Simulation summary

Calculations on a two-dimensional (2D) nanosheet of CdCl2 with DFT-PBEsol yield an electron affinity of 3.94 eV. With DFT (r2SCAN), we obtain for a two-dimensional (2D) nanosheet of ZnO an electron affinity of 3.07 eV. With hybrid DFT (HSE06), we obtain for a two-dimensional (2D) nanosheet of SnTiHf2S8 an electron affinity of 5.49 eV. Calculations on a two-dimensional (2D) nanosheet of NaSbBr4 with DFT (LDA) yield an electron affinity of 4.97 eV. With DFT-PBEsol, we obtain for a two-dimensional (2D) nanosheet of HfSe2 (isotropic in-plane strain of -1%) an electron affinity of 5.55 eV. With DFT (LDA), we obtain for a two-dimensional (2D) nanosheet of ordered GaSe0.25S0.75 (+1.6% in-plane uniaxial strain perpendicular to the shortest lattice vector) (remark: doubtful) an electron affinity of 4.12 eV. With DFT (r2SCAN), we obtain for a sheet of PtSe2 (+2% biaxial strain in its plane) an electron affinity of 4.57 eV. With PBE0@PBE, we obtain for a two-dimensional (2D) nanosheet of SnS2 (isotropic in-plane strain of +1.5%) an electron affinity of 4.56 eV.